Computed values

When gaseous Si2H4 (name: disilene) is calculated with ωB97X-D3(BJ), the Hirshfeld charge on each SiH2 group is 0.00 e.